Calculated properties

Formula  Symmetry  Theory  Calculated bandgap energy [eV]  experiment
Ag3SI  R3  r²SCAN+rVV10  0.96  Ag3SI (β, Pm-3m): optical gap 1.11 eV (298 K, annealed, photoacoustic spectroscopy)
RbNaS  P4/nmm  HSE06 hybrid DFT  3.37  -